Computed values

V2Ru2CoPt3 (space group Fmmm, #69) was studied in SevenNet-l3i5 (machine-learned potential) (remark: doubtful: the cell and its end members may not have kept one structure), where its mixing energy relative to VRuPt2 and VRuCo2 in the P4/mmm structure equals 5.980 meV/atom. VRuCoPt (space group Pmmm, #47) was studied in SevenNet-l3i5 (machine-learned potential) (remark: doubtful: the cell and its end members may not have kept one structure), where its mixing energy relative to VRuPt2 and VRuCo2 in the P4/mmm structure equals -24.45 meV/atom.